Simulation summary

[HSE06 ΔSCF on r2SCAN geometries] amorphous InGaZnO_x (In/Ga/Zn molar ratio 2/2/1), In atom (with a share of the trapped electrons; neighbours O at 2.14, 2.17 and 2.20 Å; nearest metal Ga at 2.71 Å; 5.78 Å from the defect) at interstitial H (charge -1; as a hydroxyl; nearest metals Zn at 2.5 Å, In at 2.7 Å, Zn at 2.7 Å, In at 3.0 Å and Ga at 3.1 Å) (remark: not checked against measurements; a learned potential made the glass; metals trap two of the electrons, and in HSE06 such forms are almost never as stable as charge +1; without the cell's charged background, about 0.2 eV higher per unit of positive charge): core-level In 3d binding-energy shift (relative to its element's mean in the defect-free film) = -0.19 eV
[LAK ΔSCF on r2SCAN geometries] amorphous InGaZnO_x (In/Ga/Zn molar ratio 2/1/1), In atom (neighbours O at 2.06, 2.09, 2.12 and 2.30 Å; H at 1.85 Å; nearest metal Ga at 3.11 Å; 1.85 Å from the defect) at an O vacancy holding two H (charge 0; as two H on metals; the missing O was bonded to 4 In; nearest metals In at 1.9 Å, In at 2.4 Å, In at 2.6 Å, In at 3.5 Å and In at 3.6 Å) (remark: not checked against measurements; a learned potential made the glass; includes a lasting rearrangement of the glass): core-level In 3d binding-energy shift (relative to its element's mean in the defect-free film) = 0.11 eV
[LAK ΔSCF on r2SCAN geometries] a-In-Ga-O (cation ratio In:Ga = 1:1), In atom (with a share of the trapped electrons; neighbours O at 2.16, 2.18, 2.23 and 2.32 Å; nearest metal In at 2.94 Å; 2.05 Å from the defect) at an O vacancy (charge 0; the missing O was bonded to 4 In; nearest metals In at 1.7 Å, In at 2.1 Å, In at 2.5 Å, In at 2.6 Å and Ga at 3.8 Å) (remark: not checked against measurements; a learned potential made the glass; includes a lasting rearrangement of the glass): core-level In 3d binding-energy shift (relative to its element's mean in the defect-free film) = -0.47 eV
[HSE06 ΔSCF on r2SCAN geometries] InGaZnO₄ (amorphous), In atom (with a share of the trapped electrons; neighbours O at 2.13, 2.19, 2.38 and 2.61 Å; nearest metal Zn at 2.94 Å; 2.87 Å from the defect) at interstitial H (charge -1; as a hydroxyl; nearest metals Ga at 2.4 Å, Ga at 2.6 Å, Zn at 2.9 Å, In at 2.9 Å and Zn at 3.0 Å) (remark: not checked against measurements; a learned potential made the glass; it may ionize in a larger cell; metals trap two of the electrons, and in HSE06 such forms are almost never as stable as charge +1; includes a lasting rearrangement of the glass; without the cell's charged background, about 0.2 eV higher per unit of positive charge): core-level In 3d binding-energy shift (relative to its element's mean in the defect-free film) = -1.19 eV
[r2SCAN ΔSCF] amorphous In-Ga-Zn oxide (In:Ga:Zn = 10:1:1), In atom (neighbours O at 2.11, 2.16, 2.17, 2.17 and 2.23 Å; H at 2.00 Å; nearest metal In at 3.19 Å; 2.0 Å from the defect) at an O vacancy holding two H (charge 0; as two H on metals; the missing O was bonded to 4 In; nearest metals In at 2.1 Å, In at 2.2 Å, In at 2.3 Å, In at 2.3 Å and In at 3.4 Å) (remark: not checked against measurements; a learned potential made the glass): core-level In 3d binding-energy shift (relative to its element's mean in the defect-free film) = 0.05 eV
[HSE06 ΔSCF on r2SCAN geometries] amorphous InGaZnO_x (In/Ga/Zn molar ratio 5/1/3), In atom (with a share of the trapped electrons; neighbours O at 2.21, 2.21, 2.22, 2.22 and 2.27 Å; nearest metal In at 2.84 Å; 2.5 Å from the defect) at an O vacancy holding one H (charge -1; as H on metal; the missing O was bonded to 3 In and 1 Zn; nearest metals In at 1.9 Å, Zn at 2.3 Å, In at 2.3 Å, In at 2.5 Å and In at 3.7 Å) (remark: not checked against measurements; a learned potential made the glass; it may ionize in a larger cell; metals trap two of the electrons, and in HSE06 such forms are almost never as stable as charge +1; without the cell's charged background, about 0.2 eV higher per unit of positive charge): core-level In 3d binding-energy shift (relative to its element's mean in the defect-free film) = -0.53 eV
[HSE06 ΔSCF on r2SCAN geometries] a-In-Zn-O (cation ratio In:Zn = 1:1), In atom (with a share of the trapped electrons; neighbours O at 2.07, 2.22, 2.23 and 2.27 Å; nearest metal Zn at 2.80 Å; 3.29 Å from the defect) at interstitial H (charge -1; as a hydroxyl; nearest metals In at 2.6 Å, In at 2.7 Å, In at 2.7 Å, Zn at 2.9 Å and Zn at 3.1 Å) (remark: not checked against measurements; a learned potential made the glass; metals trap two of the electrons, and in HSE06 such forms are almost never as stable as charge +1; includes a lasting rearrangement of the glass; without the cell's charged background, about 0.2 eV higher per unit of positive charge): core-level In 3d binding-energy shift (relative to its element's mean in the defect-free film) = -0.10 eV
[LAK ΔSCF on r2SCAN geometries] amorphous InGaZnO_x (In/Ga/Zn molar ratio 1/1/2), In atom (with a share of the trapped electrons; neighbours O at 2.18, 2.19, 2.31 and 2.32 Å; nearest metal In at 2.89 Å; 3.76 Å from the defect) at interstitial H (charge -1; as a hydroxyl; nearest metals Ga at 2.3 Å, Zn at 2.4 Å, Zn at 2.5 Å, Zn at 2.5 Å and In at 3.1 Å) (remark: not checked against measurements; a learned potential made the glass; it may ionize in a larger cell; metals trap two of the electrons, and in HSE06 such forms are almost never as stable as charge +1; without the cell's charged background, about 0.2 eV higher per unit of positive charge): core-level In 3d binding-energy shift (relative to its element's mean in the defect-free film) = -0.65 eV
[r2SCAN ΔSCF] amorphous InGaZnO_x (In/Ga/Zn molar ratio 1/3/6), In atom (with a share of the trapped electrons; neighbours O at 2.06, 2.11 and 2.41 Å; nearest metal Zn at 2.57 Å; 2.63 Å from the defect) at interstitial H (charge -1; as a hydroxyl; nearest metals Zn at 2.4 Å, Zn at 2.4 Å, In at 2.6 Å, Zn at 2.7 Å and Zn at 2.7 Å) (remark: not checked against measurements; a learned potential made the glass; metals trap two of the electrons, and in HSE06 such forms are almost never as stable as charge +1; without the cell's charged background, about 0.2 eV higher per unit of positive charge): core-level In 3d binding-energy shift (relative to its element's mean in the defect-free film) = -0.37 eV
[LAK ΔSCF on r2SCAN geometries] a-In-Ga-O (cation ratio In:Ga = 3:1), In atom (with a share of the trapped electrons; neighbours O at 2.10, 2.14 and 2.19 Å; nearest metal Ga at 2.64 Å; 2.02 Å from the defect) at an O vacancy (charge 0; the missing O was bonded to 1 In and 2 Ga; nearest metals Ga at 2.0 Å, In at 2.0 Å, Ga at 2.7 Å, Ga at 3.2 Å and In at 3.5 Å) (remark: not checked against measurements; a learned potential made the glass): core-level In 3d binding-energy shift (relative to its element's mean in the defect-free film) = -0.57 eV
[PBEsol ΔSCF on r2SCAN geometries] bixbyite In2O3 (Ia-3), N on O's site next to interstitial H, charge 0, atom: In with 5 O at 2.14 to 2.28 Å and 1 N at 2.20 Å, 2.2 Å from the defect (remark: such values missed their lab check, which had only other elements): core-level In 3d binding-energy shift (relative to the same site in the perfect crystal) = -0.17 eV, core-level In 3d binding-energy shift (relative to the mean over In's sites in the perfect crystal) = -0.16 eV
[r2SCAN ΔSCF] amorphous InGaZnO_x (In/Ga/Zn molar ratio 4/1/1), In atom (neighbours O at 2.05, 2.05, 2.23 and 2.32 Å; H at 1.86 Å; nearest metal In at 3.14 Å; 1.86 Å from the defect) at an O vacancy holding two H (charge +2; as one H on metal and a hydroxyl; the missing O was bonded to 4 In; nearest metals In at 2.1 Å, In at 2.2 Å, In at 2.3 Å, In at 2.7 Å and In at 3.6 Å) (remark: not checked against measurements; a learned potential made the glass; includes a lasting rearrangement of the glass; without the cell's charged background, about 0.2 eV higher per unit of positive charge): core-level In 3d binding-energy shift (relative to its element's mean in the defect-free film) = 0.45 eV
[HSE06 ΔSCF on r2SCAN geometries] amorphous InGaZnO_x (In/Ga/Zn molar ratio 3/1/2), In atom (with a share of the trapped electrons; neighbours O at 2.22, 2.30, 2.31 and 2.42 Å; nearest metal Ga at 2.57 Å; 2.07 Å from the defect) at an O vacancy holding one H (charge -1; as H on metal; the missing O was bonded to 2 In, 1 Ga and 1 Zn; nearest metals Ga at 1.9 Å, Zn at 1.9 Å, In at 2.1 Å, In at 2.3 Å and In at 3.7 Å) (remark: not checked against measurements; a learned potential made the glass; metals trap two of the electrons, and in HSE06 such forms are almost never as stable as charge +1; without the cell's charged background, about 0.2 eV higher per unit of positive charge): core-level In 3d binding-energy shift (relative to its element's mean in the defect-free film) = 0.11 eV
[HSE06 ΔSCF on r2SCAN geometries] a-In-Ga-O (cation ratio In:Ga = 2:1), In atom (with a share of the trapped electrons; neighbours O at 2.09, 2.14, 2.17 and 2.37 Å; nearest metal Ga at 2.91 Å; 1.74 Å from the defect) at an O vacancy (charge 0; the missing O was bonded to 1 In and 2 Ga; nearest metals In at 1.7 Å, Ga at 1.8 Å, Ga at 2.5 Å, Ga at 3.3 Å and In at 3.4 Å) (remark: not checked against measurements; a learned potential made the glass; includes a lasting rearrangement of the glass): core-level In 3d binding-energy shift (relative to its element's mean in the defect-free film) = -0.25 eV
[HSE06 ΔSCF on r2SCAN geometries] a-In-Zn-O (cation ratio In:Zn = 1:2), In atom (with a share of the trapped electrons; neighbours O at 2.10, 2.15, 2.25 and 2.30 Å; nearest metal In at 2.84 Å; 1.83 Å from the defect) at an O vacancy (charge 0; the missing O was bonded to 4 In; nearest metals In at 1.7 Å, In at 1.8 Å, In at 2.5 Å, Zn at 2.9 Å and In at 2.9 Å) (remark: not checked against measurements; a learned potential made the glass; includes a lasting rearrangement of the glass): core-level In 3d binding-energy shift (relative to its element's mean in the defect-free film) = 0.18 eV
[HSE06 ΔSCF on r2SCAN geometries] amorphous InGaZnO_x (In/Ga/Zn molar ratio 5/1/6), In atom (neighbours O at 2.11, 2.15, 2.16, 2.17, 2.25 and 2.29 Å; nearest metal Zn at 2.95 Å), quenched structure 2, no defects (remark: not checked against measurements; a learned potential made the glass): core-level In 3d binding-energy shift (relative to its element's mean in the defect-free film) = -0.08 eV
[r2SCAN ΔSCF] a-In-Ga-O (cation ratio In:Ga = 1:2), metal with a share of the trapped electrons at an O vacancy holding one H (charge -1; with two electrons trapped on metals) (remark: not checked against measurements; a learned potential made the glass; without the cell's charged background, about 0.2 eV higher per unit of positive charge; some sites may ionize in a larger cell; most sites are probably less stable than at charge +1): core-level In 3d binding-energy shift (relative to its element's mean in the defect-free film, mean over 8 sites where that is In) = -0.46 eV, core-level In 3d binding-energy shift (relative to its element's mean in the defect-free film, lowest of 8 sites where that is In) = -0.98 eV, core-level In 3d binding-energy shift (relative to its element's mean in the defect-free film, highest of 8 sites where that is In) = 0.08 eV
[HSE06 ΔSCF on r2SCAN geometries] cubic InP (F-43m, cubic), V_P, charge -1, atom: In with 3 P at 2.59 to 2.74 Å and 1 In at 3.04 Å, 2.2 Å from the defect (remark: such values missed their lab check, which had only other elements; one k-point can split like atoms by about 0.3 eV): core-level In 3d binding-energy shift (relative to the perfect crystal) = -0.44 eV
[HSE06 ΔSCF on r2SCAN geometries] amorphous InGaZnO_x (In/Ga/Zn molar ratio 2/1/3), In atom (neighbours O at 2.10, 2.12, 2.14, 2.15 and 2.20 Å; nearest metal Zn at 3.04 Å), quenched structure 2, no defects (remark: not checked against measurements; a learned potential made the glass): core-level In 3d binding-energy shift (relative to its element's mean in the defect-free film) = 0.30 eV
[LAK ΔSCF on r2SCAN geometries] amorphous InGaZnO_x (In/Ga/Zn molar ratio 1/2/1), In atom (with a share of the trapped electrons; neighbours O at 2.14, 2.17, 2.23 and 2.61 Å; nearest metal Zn at 2.66 Å; 2.4 Å from the defect) at interstitial H (charge -1; as a hydroxyl; nearest metals Ga at 2.3 Å, In at 2.4 Å, Ga at 2.6 Å, Zn at 2.6 Å and In at 2.6 Å) (remark: not checked against measurements; a learned potential made the glass; metals trap two of the electrons, and in HSE06 such forms are almost never as stable as charge +1; includes a lasting rearrangement of the glass; without the cell's charged background, about 0.2 eV higher per unit of positive charge): core-level In 3d binding-energy shift (relative to its element's mean in the defect-free film) = -0.43 eV
[PBEsol ΔSCF on HSE06 geometries] amorphous SiO₂ on an amorphous InGaZnO₄ substrate, In atom (bonded to 5 O at 2.02 to 2.26 Å; 0.7 Å into the amorphous SiO2 from the interface) in a stack (remark: atoms' shifts narrowly missed their lab check; one small model of the interface; includes this model's interface dipole): core-level In 3d binding-energy shift (relative to the mean line inside the amorphous InGaZnO4) = 0.59 eV, initial-state part of the In 3d shift (relative to the mean line inside the amorphous InGaZnO4) = 0.34 eV, final-state (screening) part of the In 3d shift (relative to the mean line inside the amorphous InGaZnO4) = 0.25 eV